Simulation summary

InGaTe2 (Pmn2_1) was studied in DFT-PBEsol, where its volume equals 27.1 Å³ per atom.
Within SevenNet-0 (machine-learned potential), Si2CGe (Pm) (remark: doubtful: it relaxed to a cell whose proportions differ from the given one's by over 8%) is found to have a volume of 15.4 Å³ per atom.
Within RPBE, Ge5Si (Imm2) (-3% uniaxial strain along [100]) is found to have a volume of 23.6 Å³ per atom.
TaP (I4_1md) was studied in DFT-r2SCAN, where its volume equals 15.8 Å³ per atom.